DFT results

## Al3InP4 [P-43m]
PBE results
Hill shear modulus: 42.22 GPa
modulus of elasticity (Hill average): 107.1 GPa
excess enthalpy over a mechanical mixture of F-43m InP and F-43m AlP: 11.75 meV/atom
Poisson's ratio ν_H in the Hill approximation: 0.268
empirically predicted hardness H_V: 6.376 GPa
polycrystalline P-wave velocity: 6.665 km s⁻¹

## ZrPI [P3m1, #156]
MACE-MPA-0+D3(BJ) (machine-learned potential) results
cell volume per atom: 28.0 A^3/atom

## FeCoB [Fmmm, #69], (1 1 0) surface plane, 7.1 Å film
LDA (VWN) results
remark: doubtful: it includes the strain energy of another functional's geometry
surface formation energy: 3.27 J/m²

## InAlN2 [I-42d, #122], neutral Al antisite on the In site (Al_In), 32-atom cell, from the pure elements
PBE+D3(BJ) results
remark: doubtful: it includes the strain energy of another functional's geometry
defect formation enthalpy ΔH_f: -2.61 eV

## Co2NiCu [I4/mmm, #139]
WC results
DOS near E_F (about ±0.2 eV): 1.156 states/eV per atom
Fermi velocity averaged over the Fermi surface: 2.660 10⁵ m/s
spin polarisation in the vicinity of the Fermi level: -71.58 %
largest atomic spin magnetic moment: 1.663 μB

## hexagonal graphite (carbon), substitutional O atom (O_C) (site 1 of 2), under +3% of biaxial strain in the (0001) plane, 1 in 48
rVV10 results
remark: doubtful: the cell's symmetry or starting geometry may have kept it from a lower structure
average distance from the dopant site to its 3 nearest neighbors: 1.560 Å
volumetric strain based on volume per atom: -0.199 %

## CaZrSi2, (010) film, about 8 Å thick (on the ordered crystal's own axes), with La for the outermost Ca
PBE results
remark: doubtful
electronic density of states at the Fermi level N(E_F): 0.882 states/eV per atom

## CoPtNi6Si8 [Pm, #6]
PBEsol results
crystal density: 7.095 g/cm3
mean NN distance: 2.280 Å
a-axis length: 5.161 Å
cell parameter along the b axis: 3.349 Å
unit-cell parameter c: 11.25 Å
angle between the a and c axes of the conventional cell: 90.21 deg